Calculated properties

* monoclinic HfO2, nearest-neighbor V_O–Sc_Hf pair, charge +1, on the O site with 3 Hf at 2.04 to 2.14 Å, atom: Hf with 6 O at 2.02 to 2.15 Å, 2.3 Å from the defect: DFT-r2SCAN net Bader charge on Hf in the ground state 2.61 e, defect-induced change in the Bader charge on hafnium -0.04 e